AlInN2 (space group Cm, monoclinic) by GW (G0W0@PBE) => calculated energy gap 1.95 eV; vs expt.: Al0.5In0.5N (alloy, wurtzite, P63mc): optical gap 2.56 eV (film, sputtered on sapphire, degenerate n-type 10^20-10^21 cm-3, Burstein-Moss shifted)
YCI, nitrogen at the carbon position (N_C) in a sheet, 12.5% N substitution by DFT (PBEsol) => D(E) averaged from about 0.4 eV below to about 0.4 eV above EF 0.233 states/eV per atom